Calculated properties

[PBE0-D3(BJ) on r2SCAN+rVV10 geometries] vitreous SrTiO3, reaction Ti-O + H2O → Ti-OH + H-O of one molecule with one Ti-O bond, one typical site, d(Ti–O) = 1.87 Å, ∠Ti–O–X = 89°, 91° and 136° to this bond, attacked Ti coordination 4 O, leaving O coordination 2 Ti + 2 Sr (remark: the same calculation in r2SCAN+rVV10 missed its lab check on reaction energies; a learned potential made the glass; other bonds change too; the search is unsure in glasses with a metal): reaction energy (from the free gas and the empty glass, negative if favourable) = -0.25 eV
[ωB97M-V/SMD//B3LYP-D4 with no outer waters and a literature proton hydration energy] deprotonation of [Ta(H3SiO4)(OH)4(H2O)] to [TaO(H3SiO4)(OH)3(H2O)]⁻ and H⁺ in aqueous solution, ligand, in any protonation state: silicate (remark: this method missed its lab check; the method's mean absolute error on like measurements is 4.1 log units): pKa at 25 °C = 4.8, standard Gibbs energy of reaction at 25 °C = 27.1 kJ/mol
[DFT (PBEsol)] Si(001)-2×1 surface without adsorbates, band of the symmetric C-H stretch of CH3 bonded to Si (one mode per cell) at the reacting site after the step SiH3CH3(g) → SiH2CH3* + H* (at the two atoms of one dimer (bare Si and bare Ge)), lateral cell size 2.4 nm² (remark: the product may have lower forms): harmonic wavenumber = 2949 cm-1
[r2SCAN+rVV10] acetylacetone (enol) adsorbed on TiN(111), with a full layer of O in the places of the next N, adsorbed as the whole molecule, 1.08 per square nanometre (remark: an idealized termination; at best metastable, as a reacted form is lower in r2SCAN+rVV10; a bond of the surface opens): deformation energy of the surface = 1.64 eV, deformation energy of the adsorbate = 1.16 eV, interaction energy of the deformed adsorbate and surface = -3.83 eV, nonlocal dispersion term of the adsorption energy = -0.37 eV
[ωB97X-D3(BJ)] gaseous RuOBr3, name: tribromooxoruthenium: Hirshfeld charge on the Ru atom = 0.57 e, Hirshfeld charge on the O atom = -0.21 e, least positive Hirshfeld charge on one Br atom = -0.13 e, most positive Hirshfeld charge on one Br atom = -0.12 e, Hirshfeld spin population on the Ru atom = 0.61, Hirshfeld spin population on the O atom = 0.20
[r2SCAN-D4//ωB97X-D3(BJ)] the gas-phase dissociation IrCp(PH3) → IrCp + PH3 (remark: not checked against measurements): bond dissociation energy at 0 K = 2.52 eV
[B2GP-PLYP-D3(BJ)//ωB97X-D3(BJ)] the gas-phase dissociative ionization e⁻ + TiCpF2 → TiF2 + Cp⁺ + 2 e⁻ (remark: not checked against measurements): thermochemical threshold energy at 0 K = 12.39 eV
[hybrid DFT (HSE06)] rhombohedral yttrium oxyfluoride (space group R-3m), substitutional P on the Y site (P_{Y}), chemical potentials referenced to the elemental phases (remark: a hybrid suits this metal reservoir poorly; not checked against measurements): formation energy with Fermi level in mid gap = 5.14 eV, most stable charge with Fermi level in mid gap = 2 e, formation energy with Fermi level at valence band top (charge +2) = -1.49 eV, formation energy with Fermi level at valence band top (charge 0) = 6.84 eV